Crystal & Case & Method & Remark & Result \\
\hline
gaseous IrCl & name: iridium monochloride & ωB97M-V//ωB97X-D3(BJ) & not checked against measurements; includes a large, rough spin-orbit shift & E(neutral) − E(anion) with both at the neutral equilibrium geometry 1.53 eV \\
gaseous ZnI & name: zinc monoiodide & CCSD(T)//ωB97X-D3(BJ) & not checked against measurements; probably a little low, as the bonds to iodine come out too short & E(neutral) − E(anion) with both at the neutral equilibrium geometry 1.98 eV; first VDE of the corresponding monoanion 2.68 eV \\